Simulation summary

SnF4 (001) surface, reaction Sn(NMe3)2* + 4 F* → Sn vacancy + SnF4(NMe3)2(g) at a top Sn atom (originally bonded to 6 F), A = 1.65 nm² per surface cell by RPBE//r2SCAN+rVV10 (remark: not checked against measurements; a state may be metastable) -> E_des of the etch product 0.89 eV
β-PbF2(111) slab, reaction Pb(NMe2)* + F* → Pb vacancy + PbF(NMe2)(g) at a top Pb atom (originally bonded to 7 F), A = 1.35 nm² per surface cell by RPBE//r2SCAN+rVV10 (remark: not checked against measurements; may include a rearrangement of the surface; the vacancy's form may be peculiar to r2SCAN+rVV10) -> E_des of the etch product 1.40 eV
bare monoclinic HfO2 (-111) slab, band of the symmetric C-H stretch of CH3 bonded to Si (the higher in wavenumber of 2 such; one mode per cell) at the reacting site after the step SiMe2(NMe2)2 → SiMe2(NMe2)* + NMe2*, A_cell = 1.3 nm² by rev-vdW-DF2 (remark: the product may have lower forms) -> average bond length for the stretching mode 1.103 angstrom
Si3N4 on (001)-oriented Si, Si atom (bonded to 4 Si at 2.35 to 2.42 Å; 2.3 Å from the defect's centre; 7.8 Å into the Si from the other interface) at a Si vacancy (charge -1; spin moment 1 μB; 9.3 Å into the Si from the interface) in a stack by r2SCAN ΔSCF on HSE06 geometries (remark: atoms' shifts narrowly missed their lab check; one small model of the interface; the mean of any spin-split line; the frozen core made Si's shifts 12% too large in test molecules) -> Si 2p BE shift vs. the same atom without the defect -0.40 eV
rhombohedral LaAlO3, (Ca_{La} + Hf_{Al}) complex, most stable configuration of each charge state by DD-r2SCAN (remark: rough, as the host's stress is far from linear; depends on the cell's size; not checked against measurements) -> minimum principal component of the elastic dipole tensor for q = 0 (positive = expansive) 7.5 eV, middle principal value of the elastic dipole tensor Pij at q = 0 (positive = expands the crystal) 15.7 eV, maximum eigenvalue of the elastic dipole tensor Pij for q = 0 (positive = expansive) 28.7 eV
ligand exchange Nb(N(CH3)2)5 + BH3 → NbH(N(CH3)2)4 + BH2N(CH3)2 in the gas phase by ωB97M-V//ωB97X-D3(BJ) (remark: not checked against measurements) -> relative enthalpy ΔH of the singlet TS in step 2 of 2 at 298 K (separated reactants as zero) -116.2 kJ/mol
gaseous Gd(C5H4SiMe3)3 (C5H4SiMe3 has SMILES C[Si](C)(C)c1cc[cH-]c1), from the crystal with space group Pbca, 8 formula units per primitive cell by rev-vdW-DF2 -> permanent dipole moment 0.51 D, average Gd–C bond length 2.712 angstrom
4H-SiC (P6_3mc, no. 186), (N_{C} + Si_{C}) complex, 4H polytype, charge -1, Cs symmetry, atom: the defect's N, with 4 Si as neighbours by r2SCAN (remark: the structure may be metastable in r2SCAN; may depend on the cell's size and k-points) -> highest single-atom vibrational wavenumber with all other atoms frozen 735 cm⁻¹, second-highest vibrational wavenumber from the single-atom partial Hessian (all other atoms frozen) 556 cm⁻¹, Einstein wavenumber along the softest principal axis (all other atoms fixed) 387 cm⁻¹
a-Ga-Zn-O (cation ratio Ga:Zn = 1:1), O atom (bonded to 1 Ga and 2 Zn; 3.68 Å from the defect) at interstitial H (charge +1; as a hydroxyl; nearest metals Zn at 2.4 Å, Ga at 2.4 Å, Zn at 2.4 Å, Ga at 2.6 Å and Zn at 3.0 Å) by r2SCAN (remark: such values missed their lab check; a learned potential made the glass) -> NQCC C_Q for ¹⁷O 5.31 MHz, EFG asymmetry parameter η 0.34
bare β-Si3N4(0001), surface Si atom (bonded to 3 N, and to N of the adsorbate; 0.2 Å below the adsorbate-free surface's top heavy atom; Si-N 1.63 to 1.78 Å, Si-adsorbate N 1.86 Å) beside intact adsorbed SiH2(NHtBu)2, coverage 0.67 per nm² by r2SCAN on r2SCAN+rVV10 geometries (remark: the surface is metastable, as it has a lower form; partly dissociated, with a bond stretched by over 18%; at best metastable, as a reacted form is lower) -> Bader charge on Si in the ground state 3.04 e, Bader charge on core-ionised Si, counting the hole's positive charge 2.93 e
initially clean asymmetric-dimer Si(100)-p(2×2) with Br added to a coverage of 10.2 × 10¹⁴ atoms/cm², recoil ejection of SiBr3 from the surface, entire SiBr3 fragment knocked perpendicularly away from the surface, initially held by 1 Si–Si bond with its Si atom 1.15 Å lower than the highest atom, lateral cell area 1.18 nm², 0 K by r2SCAN (remark: Bader's method divides the host's own bonds unreliably) -> net Bader charge of the kicked silicon atom prior to recoil 1.81 e, mean Bader charge on the bonded Si neighbors before the kick 0.18 e
amorphous In-Ga-Zn-O (In:Ga:Zn = 3:2:1), Ga atom (bonded to 4 O; 3.38 Å from the defect) at interstitial H (charge +1; as a hydroxyl; nearest metals Ga at 2.5 Å, In at 2.7 Å, Zn at 2.8 Å, Ga at 3.1 Å and In at 3.1 Å) by LAK on r2SCAN geometries (remark: such values missed their lab check; a learned potential made the glass; includes a lasting rearrangement of the glass) -> ⁷¹Ga C_Q -20.8 MHz
single aluminum adatom on bare WC(0001) ending in W by transition-state theory on RPBE with r2SCAN+rVV10's prefactor (remark: the same calculation in r2SCAN+rVV10 missed its lab check on barriers) -> hopping rate per path in the easiest direction at 25 °C 2.1e+10 s⁻¹, hopping rate per path in the easiest direction at 100 °C 5.8e+10 s⁻¹
decomposition of adsorbed RhCl(CO) to adsorbed RhCl and CO over the rhodium (211) surface with 5.6 preadsorbed CO per square nanometer, lateral cell area: 1.07 nm² by r2SCAN+rVV10//rev-vdW-DF2 (remark: the same calculation in rev-vdW-DF2 missed its lab check on clean surfaces' barriers; the saddle has no imaginary mode on a rigid slab; the saddle is mainly another motion than the bond's breaking; the slab's lower magnetic state isn't used) -> transition-state energy relative to the separately adsorbed products 0.11 eV, coverage-induced shift of the transition-state energy from its clean-surface value, both relative to the gas phase 0.40 eV
GaAs (gallium arsenide), (Ga_{As} + Ga_{As}) complex, charge -1, spin 1/2, about C1 symmetry, nucleus: Ga with 4 Ga at 2.39 to 2.55 Å, part of the defect and with the most spin by HSE06 (remark: sensitive to the k-mesh; rough, as it's sensitive to the k-mesh; the isotropic part lacks core polarization) -> ⁶⁹Ga isotropic hyperfine coupling -81.9 MHz, b(⁶⁹Ga) (axial hf term, A∥ = a + 2b) 72.4 MHz
SiO2/Al0.25Ga0.75N stack with interfaces on the polar Al0.25Ga0.75N faces, Al atom (bonded to 1 O at 1.81 Å and 3 N at 1.90 to 1.93 Å; bonded to the added O; 1.3 Å into the Al0.25Ga0.75N from the interface at the N face (000-1) of Al0.25Ga0.75N) at an N dangling bond (backed by two Al and one Ga) with O in place of the N (charge 0; 1.0 Å into the Al0.25Ga0.75N from the interface at the N face (000-1) of Al0.25Ga0.75N) in a stack by PBEsol ΔSCF on HSE06 geometries (remark: atoms' shifts narrowly missed their lab check; one small model of the interface; the frozen core made Al's shifts 12% off in test molecules) -> ΔEB(Al 2p) with respect to the mean EB inside the Al0.25Ga0.75N without the defect 0.71 eV, ΔE_init(Al 2p) relative to the mean binding energy inside defect-free Al0.25Ga0.75N 0.51 eV, Al 2p final-state shift vs. the average peak position in the interior of the pristine Al0.25Ga0.75N 0.20 eV